Simulation summary

Formula, Space group, Case, Functional, Remark, Result
tetragonal ordered CdS0.8Se0.2, "I-4, tetragonal", "neutral Cd-site vacancy (next to 4 S), simulation box of 30 atoms", DFT-HSE06, doubtful, total spin magnetic moment of the cell 1.998 Bohr magnetons
rock salt tin(II) selenide, -, "neutral interstitial Li atom, in the tin-rich limit, using a cell of 32 atoms", MACE-MPA-0 (machine-learned potential), -, E_form -0.71 eV
(001)-oriented tetragonal intermetallic Mg4In4Sn surface, "I4/mmm, tetragonal", t_film = 8.8 Å, PBEsol+D3(BJ), doubtful: it includes the strain energy of another functional's geometry, specific surface energy 1.00 J m⁻²
Ca2Ag, I4/mmm, "(100) surface, 7.3 Å film", r2SCAN+SOC, doubtful, average DOS within approximately ±0.2 eV of the Fermi level 0.895 states/eV per atom
rhombohedral CuCNSe, "R3m, rhombohedral", -, DFT-PBEsol, -, hole effective mass (harmonic mean over directions) 0.466 mₑ
PbO2, Pnma, "Fe substituting for Pb, 1 in 8", DFT-r2SCAN, -, average DOS within approximately ±0.4 eV of the Fermi level 0.126 states/eV per atom; electron spin polarization in an energy window around EF -30.47 %; total spin magnetic moment of the cell 2.874 Bohr magnetons; max. atomic spin moment ms 2.108 Bohr magnetons
hexagonal barium nickel germanide BaNi3Ge2, "P6_3/mmc, hexagonal", "neutral Ge-on-Ni antisite defect (12-fold site), simulation box of 36 atoms", DFT-r2SCAN, -, average DOS within approximately ±0.4 eV of the Fermi level 0.589 states/eV per atom
hexagonal intermetallic HfAuAl, "P-6m2, hexagonal", "neutral Al-site vacancy, simulation box of 36 atoms", SCAN+rVV10, doubtful, average DOS within approximately ±0.4 eV of the Fermi level 0.510 states/eV per atom